formula & system & functional & remark & result \\
\hline
rutile TiO2 with 1 W for Ti and 2 N for O in 8 formula units & lowest arrangement found, stress-free, space group Cm, the ideal rutile cell's axes a ≤ b & DFT-LDA & the same calculation in PBEsol on the r2SCAN+rVV10 structure missed its lab check & ε$_{∞}$ along a 8.25; ε$_{∞}$ along b 8.25; c-axis electronic dielectric constant 9.44 \\
reaction of MoO$_{2}$Cl$_{2}$ with SiHCl$_{3}$ to form MoO$_{2}$(SiCl$_{3}$)Cl and HCl in the gas phase & - & ωB97X-D3(BJ) & - & length of the newly formed H–Cl bond in the second product 1.28 Å; H-Cl Mayer BO (bond formed, product 2) 0.99 \\
TMS-functionalized α-cristobalite SiO$_{2}$(101) with 2.4 O-TMS and 2.4 OH per nm² & surface C atom (bonded to 3 H, and to C of the adsorbate; 0.1 Å below the adsorbate-free surface's top heavy atom) beside reacted MeCHO (turned into C3H7O (with CH3 from the slab, on Si)), at a coverage of 0.61/nm² & PBEsol ΔSCF on r2SCAN+rVV10 geometries & its lab check passed, but had no case like this; one of several forms of this termination; other products may be lower & C 1s BE (vs. E$_{vac}$ of the adsorbate-free surface, one-point calibration to experiment) 289.65 eV \\
gas-phase dissociative ionization e⁻ + ZrCpBr2 → ZrCpBr + Br⁺ + 2 e⁻ & - & B2GP-PLYP-D3(BJ)//ωB97X-D3(BJ) & not checked against measurements & 0 K thermochemical threshold energy 16.22 eV \\
Ti-substituted InGaZnO$_{4}$ (R3m, 25% of the Zn sublattice, 3.1×10²¹ cm⁻³) & crystalline, Ga and Zn in distinct layers, ordered neutral dopants, lattice constants fixed at pristine r2SCAN values, SOC neglected & LAK on r2SCAN geometries & not checked against measurements; dopant states pin the Fermi level, so the carrier count is an estimate; the valence band edge is ill-defined & shift on doping of the fourth-lowest level into which the valence band edge splits (majority spin) -0.447 eV; spectral weight of the fourth-lowest level into which the valence band edge splits (majority spin) 41 %; shift on doping of the fifth-lowest level into which the valence band edge splits (majority spin) 5.423 eV; spectral weight of the fifth-lowest level into which the valence band edge splits (majority spin) 18 % \\
AsH$_{2}$(NCO)(g) dissociating to AsH$_{2}$(g) and NCO(g) & - & B2GP-PLYP-D3(BJ)//ωB97X-D3(BJ) & not checked against measurements & energy required to break the bond at T = 0 K 3.27 eV \\
LiNbO3-type LiTaO$_{3}$ & boron substituting for lithium & DD-RSH-CAM & a further charge may be stable & highest stable defect charge state 2 e; lowest stable charge state 0.00 e \\
HBr adsorbed on the Al/Sc-terminated Al$_{3}$Sc(111) surface & - & detailed balance with unit sticking on rev-vdW-DF2 & this method missed its lab check on binding energies; some starts fell apart, so it may be short-lived & lg(k$_{des}$/s⁻¹) at T = 200 °C 10.3; lg(k$_{des}$/s⁻¹) at T = 300 °C 10.9; lg(k$_{des}$/s⁻¹) at T = 400 °C 11.3 \\
an isolated pair of neutral K and Rb atoms & lowest electronic state found, relative to the separate atoms & scalar-relativistic Hartree-Fock & not checked against measurements & V(r = 0.25 Å) 7727.5 eV; V(r = 0.3 Å) 5057.7 eV; V(r = 0.35 Å) 3515.4 eV; V(r = 0.4 Å) 2532.5 eV; V(r = 0.45 Å) 1798.3 eV; V(r = 0.5 Å) 1309.0 eV \\
bilayer of WSSe (S-W-Se from the bottom) on WSSe (Se-W-S from the bottom) in AbA AbA stacking & anion positions in capital letters, lowest atomic plane first & rev-vdW-DF2 & not checked against measurements; sensitive to the choice of valence shells & energy measured from that of the AbA BcB registry 75.06 meV per unit cell; vertical distance between the nearest atomic planes of adjacent layers 3.634 Å \\
fluorinated β-Ga$_{2}$O$_{3}$ (010) surface with an F coverage of 11.6 nm⁻² & reaction Ga(CH3COO)* + 2 F* → Ga vacancy + GaF2(CH3COO)(g) at a top Ga atom (originally bonded to 3 F and 2 O), cell area 1.37 nm² & rev-vdW-DF2//r2SCAN+rVV10 & not checked against measurements; the surface is metastable, as it has a lower form & etch product desorption energy 4.49 eV \\
bare RuAl(110) & C atom (bonded to H, 2 C and Ni, and to Ru of the surface; one of 2 alike) of intact adsorbed NiCp2, coverage 1.00 per nm² & RPBE ΔSCF on r2SCAN+rVV10 geometries & its lab check passed, but had no case like this; partly dissociated, with a bond stretched by over 18% & E$_{B}$(C 1s) (E$_{F}$ = 0, calibrated to one experimental line) 284.27 eV \\
the gas-phase reaction [Au(Me-amd)]2 → 2 Au(Me-amd) & Me-amd: N,N'-dimethylacetamidinato & a collision-limit estimate on r2SCAN-D4//PBE0-D3(BJ) & not checked against measurements & upper-limit estimate of log10(k$_{∞}$ / s⁻¹) at T = 200 °C -30.4; upper-limit estimate of log10(k$_{∞}$ / s⁻¹) at T = 300 °C -21.3; upper-limit estimate of log10(k$_{∞}$ / s⁻¹) at T = 400 °C -15.0 \\
amorphous Al$_{2}$O$_{3}$ on ($\bar{2}$01) β-Ga$_{2}$O$_{3}$ & Ga atom (bonded to 4 O at 1.77 to 2.08 Å; 5.0 Å from the defect's centre; 0.1 Å into the β-Ga2O3 from the interface) at an O vacancy with added H (charge +3; 4.6 Å into the β-Ga2O3 from the interface) in a stack & PBEsol ΔSCF on HSE06 geometries & atoms' shifts narrowly missed their lab check; one small model of the interface; the glass has partly ordered; includes a wider rearrangement of the stack; atoms move off their sites; the passivant doesn't stay bonded at the defect & core-level Ga 2p binding-energy shift (relative to the mean line inside the β-Ga2O3 without the defect) 1.08 eV; initial-state part of the Ga 2p shift (relative to the mean line inside the β-Ga2O3 without the defect) 1.21 eV; final-state (screening) part of the Ga 2p shift (relative to the mean line inside the β-Ga2O3 without the defect) -0.13 eV \\
single interstitial Ir atom in a-Ru$_{72}$B$_{28}$ & atom relaxed after insertion at the largest voids, unweighted mean over sites & PBEsol on r2SCAN geometries & the same calculation in r2SCAN missed its lab check; a learned potential made the glass; single hops understate the barrier to diffusion & lowest barrier for a single hop 2.02 eV \\
gaseous Sn(SH)4 & name: tetrakis(sulfanyl)tin & B2GP-PLYP-D3(BJ)//ωB97X-D3(BJ) & not checked against measurements & ionization energy without geometry relaxation 9.70 eV; adiabatic ionization energy 8.93 eV; vertical EA 0.43 eV; adiabatic EA 1.53 eV; anion vertical electron detachment energy (VEDE) 2.69 eV \\